Simulation summary

- In2Sb4O8BrCl (I4/mmm): rMS-RPBEl (remark: doubtful: it includes the strain energy of another functional's geometry) energy of mixing from InSb2O4Br and InSb2O4Cl in the P4/mmm structure 1.389 meV/atom